Calculated properties

r2SCAN+rVV10 predicts that a freestanding (100)-oriented tetragonal Hf0.5Zr0.5O2 (P42/nmc) thin film with a thickness of 8 cation layers (hkl relative to a 3.6 Å × 3.6 Å × 5.2 Å cell, alternating Hf and Zr cation planes, each surface covered with 2 H2O per 37 Å² cell) (remark: this method missed its lab check; the bare film is only metastable) has a reaction energy per H2O taken up by the bare film (negative if exothermic) of -1.889 eV.